formula & symmetry & system & functional & remark & average Fermi velocity [×10⁵ m/s] \\
\hline
calcium beryllium germanide (CaBe2Ge2) & P4/nmm, No. 129 & r2SCAN structure & HSE06 & - & 13.4 \\
L21 Ru2NbAl & - & r2SCAN structure & r²SCAN+SOC & its Fermi surface is small, so slight doping could change this greatly; it has a gap, or nearly one, in some functional, so may be no metal & 3.60 \\